DFT results

PBEsol on r²SCAN+rVV10 geometries run on short-circuited RuAl(110)/Hf0.5Zr0.5O2(001)/RuAl(110) capacitor with a ferroelectric Pca2_1 film, 8 cation planes thick, ordered alloy, CsCl-type RuAl strained to fit the film, abrupt single-domain model, polarization counted from cubic fluorite, with 1/2 O added for each outermost cation at its top interface (remark: not checked against measurements; such voltages were far off in lab checks, mostly with the wrong sign) finished: built-in potential difference at zero D field (electron SBH, top minus bottom) = 0.01 V
LDA on r²SCAN+rVV10 geometries run on ferroelectric o-phase (Pca21) Hf0.5Zr0.5O2 (001) layer between two grounded Mo (110) contacts, 8 cation planes thick, ordered alloy, bcc Mo strained to fit the film, abrupt single-domain model, polarization counted from cubic fluorite, with Hf in place of all the outermost cations at its top interface (remark: not checked against measurements; such voltages were far off in lab checks, mostly with the wrong sign) finished: built-in potential difference at zero D field (electron SBH, top minus bottom) = -0.06 V
PBEsol on r²SCAN+rVV10 geometries run on wurtzite AlN(0001) sandwiched between short-circuited Ru(0001) electrodes, 8 cation planes thick, hcp Ru strained to fit the film, abrupt single-domain model, with 2/3 N added for each outermost cation at its top interface (remark: not checked against measurements; such voltages were far off in lab checks, mostly with the wrong sign) finished: built-in potential difference at zero D field (electron SBH, top minus bottom) = -0.64 V
LDA on r²SCAN+rVV10 geometries run on ferroelectric Pca2_1 Hf0.5Zr0.5O2(001) film sandwiched between Ta-terminated TaN(111) electrodes under short-circuit conditions, 8 cation planes thick, ordered alloy, rock-salt TaN strained to fit the film, abrupt single-domain model, polarization counted from cubic fluorite, with 1 O added for each outermost cation at its top interface (remark: not checked against measurements; an electrode reconstructed; such voltages were far off in lab checks, mostly with the wrong sign) finished: built-in potential difference at zero D field (electron SBH, top minus bottom) = -0.45 V
RPBE on r²SCAN+rVV10 geometries run on a shorted capacitor of wurtzite Al0.67Sc0.33N (0001) between Ru(0001) electrodes, 8 cation planes thick, ordered alloy with zigzag chains of the rarer cation, hcp Ru strained to fit the film, abrupt single-domain model, with 2/3 N added for each outermost cation at its top interface (remark: not checked against measurements; such voltages were far off in lab checks, mostly with the wrong sign) finished: built-in potential difference at zero D field (electron SBH, top minus bottom) = 0.69 V
TASK on r²SCAN+rVV10 geometries run on a shorted capacitor of polar (Pca21) ZrO2 (001) between Mo(110) electrodes, 8 cation planes thick, bcc Mo strained to fit the film, abrupt single-domain model, polarization counted from cubic fluorite, with 1/2 O removed and 1/2 N added for each outermost cation at its top interface (remark: not checked against measurements; such voltages were far off in lab checks, mostly with the wrong sign) finished: built-in potential difference at zero D field (electron SBH, top minus bottom) = -0.51 V
PBEsol on r²SCAN+rVV10 geometries run on ferroelectric o-phase (Pca21) Hf0.5Zr0.5O2 (001) layer between two grounded W (110) contacts, 8 cation planes thick, ordered alloy, bcc W strained to fit the film, abrupt single-domain model, polarization counted from cubic fluorite, with Ta in place of all the outermost cations and 1/2 O added for each outermost cation at its top interface (remark: not checked against measurements; such voltages were far off in lab checks, mostly with the wrong sign) finished: built-in potential difference at zero D field (electron SBH, top minus bottom) = -0.08 V
LDA on r²SCAN+rVV10 geometries run on ferroelectric o-phase (Pca21) ZrO2 (001) layer between two grounded W (110) contacts, 8 cation planes thick, bcc W strained to fit the film, abrupt single-domain model, polarization counted from cubic fluorite, with 1 O added for each outermost cation at its top interface (remark: not checked against measurements; such voltages were far off in lab checks, mostly with the wrong sign) finished: built-in potential difference at zero D field (electron SBH, top minus bottom) = -0.11 V